Calculated properties

formula, case, method, result
"scandium-doped ZrO2 in the polar Pca2_1 phase, Sc on 6.25% of cation sites with compensating V_O on 1.56% of O sites", "(001) film at -1% biaxial strain, one quasi-random Zr30Sc2O63 cell", r²SCAN+rVV10, average Bader charge of Sc 2.11 e; average Bader charge of Zr 2.69 e; average Bader charge of O -1.35 e
polar orthorhombic (Pca21) HfO2 with Sc on 6.25% of the cation sites and compensating vacancies on 1.56% of the O sites, "(001) film at +2% biaxial strain, one quasi-random Hf30Sc2O63 cell", r²SCAN+rVV10, average Bader charge of Sc 2.12 e; average Bader charge of Hf 2.73 e; average Bader charge of O -1.37 e
"scandium-doped Hf0.5Zr0.5O2 in the polar Pca2_1 phase, Sc on 6.25% of cation sites with compensating V_O on 1.56% of O sites", "(111) film at -1% biaxial strain, one quasi-random Hf15Zr15Sc2O63 cell", r²SCAN+rVV10, average Bader charge of Sc 2.11 e; average Bader charge of Hf 2.72 e; average Bader charge of Zr 2.69 e; average Bader charge of O -1.35 e
"O-deficient Sc-doped monoclinic ZrO2 (P21/c), 6.25% of cations replaced by Sc, 1.56% of O sites vacant to balance the dopant and 1.56% more vacant and uncompensated", "stress-free, one quasi-random Zr30Sc2O62 cell", r²SCAN+rVV10, average Bader charge of Sc 2.11 e; average Bader charge of Zr 2.64 e; average Bader charge of O -1.34 e
"scandium-doped HfO2 in the polar Pca2_1 phase, Sc on 12.5% of cation sites with compensating V_O on 3.12% of O sites", "(001) film at -2% biaxial strain, one quasi-random Hf28Sc4O62 cell", r²SCAN+rVV10, average Bader charge of Sc 2.11 e; average Bader charge of Hf 2.72 e; average Bader charge of O -1.36 e